Simulation summary

formula & symmetry & method & result \\
\hline
Pt4BaLi8 (100) surface & I4/mmm & r2SCAN meta-GGA & E_surf 0.81 J/m2 \\
Ga2PtIrMg3Li & P-3m1 & r2SCAN+rVV10 & formation energy per atom -0.56 eV per atom \\
Sr4HfV3O12 & Pnnm & r2SCAN+U & formation energy per atom -3.12 eV per atom \\
Cd2HgRb2Te4 & I222 & r2SCAN+rVV10 & D_calc 5.65 g/cm³; energy relative to the most stable decomposition products 12 meV/atom; cohesive energy 2.41 eV per atom \\
AgBa2Li2AsTe2 (0001) surface & P-3m1 & r2SCAN+rVV10 & E_surf 0.35 J/m2 \\
AlBiTe2 (0001) surface & P-3m1 & r2SCAN+rVV10 & WF 4.48 eV \\
In2Si2O5 & Ibam & HSE06 hybrid DFT & calculated minimum vertical gap between the valence and conduction bands 2.81 eV \\
Hf2BAsO8 & C2 & r2SCAN meta-GGA & formation energy per atom -2.71 eV per atom \\